Ge3Si3N8 in C2, Sb substituting for Ge (site 1 of 2), 1 in 6
functional: r2SCAN
total spin moment m_s of the cell: 1 Bohr magnetons
maximum local spin moment: 0.151 Bohr magnetons

α-CsHF₂ in I4/mcm, #140, point defect Cuᵢ⁰, 32-atom cell
functional: PBE
total spin moment m_s of the cell: 1 Bohr magnetons
maximum local spin moment: 0.519 Bohr magnetons

monoclinic Al₄BAs₅ in Cm, #8, point defect V_As⁰ (site 3 of 5), 30-atom cell
functional: HSE06
remark: doubtful
total spin moment m_s of the cell: 0.500 Bohr magnetons
maximum local spin moment: 0.031 Bohr magnetons

K2BrCl in P4/mmm, neutral K vacancy (next to 2 Br and 4 Cl), 32-atom cell
functional: r2SCAN
remark: doubtful: the moment doesn't fit the electron count, so bands are partly filled on this k-mesh
total spin moment m_s of the cell: 0.807 Bohr magnetons
maximum local spin moment: 0.129 Bohr magnetons